Computed values

yttrium arsenide contact on indium phosphide (100) | DFT-r2SCAN | interface energy -0.431 J m⁻²